Computed values

Crystal  Case  Method  Effective coordination number of N  Mean bond distance of N to its bonded neighbours [Å]
layered hexagonal (held flat) GaN with Mg on 16.7% of the cation sites and Hf on 16.7% of the cation sites  clamped to the wurtzite phase's (0001) plane at 0% biaxial strain, one quasi-random Ga32Mg8Hf8N48 cell  r2SCAN+rVV10  3.3  1.911
Be-Ti codoped zincblende AlN with 8.33% and 8.33% of the cations replaced, respectively  stress-free, one quasi-random Al40Be4Ti4N48 cell  r2SCAN+rVV10  4.0  1.886
layered hexagonal (held flat) GaN with Be on 8.33% of the cation sites and Zr on 8.33% of the cation sites  stress-free, one quasi-random Ga40Be4Zr4N48 cell  r2SCAN+rVV10  3.4  1.924
layered hexagonal AlN co-doped with 16.7 cat% Ca and 16.7 cat% Hf, held flat  clamped to the wurtzite phase's (0001) plane at -1% biaxial strain, one quasi-random Al32Ca8Hf8N48 cell  r2SCAN+rVV10  3.1  1.887
Li-Ti codoped zincblende GaN with 2.08% and 4.17% of the cations replaced, respectively  stress-free, one quasi-random Ga45Ti2LiN48 cell  r2SCAN+rVV10  4.0  1.945
layered hexagonal (held flat) GaN with Li on 12.5% of the cation sites and Zr on 25% of the cation sites  stress-free, one quasi-random Ga30Zr12Li6N48 cell  r2SCAN+rVV10  4.0  2.027
Ca-Nb codoped zincblende GaN with 8.33% and 4.17% of the cations replaced, respectively  stress-free, one quasi-random Ga42Ca4Nb2N48 cell  r2SCAN+rVV10  3.8  1.958